Simulation summary

Compound & Symmetry & Case & Theory & Remark & top zone-centre optical mode [cm-1] \\
\hline
Hf$_2$Se$_3$Te & Cm & under 4 GPa & r²SCAN+D3(BJ) & without LO-TO splitting & 224 \\
ZrMoN & P4/nmm & - & SG4 & without LO-TO splitting & 567 \\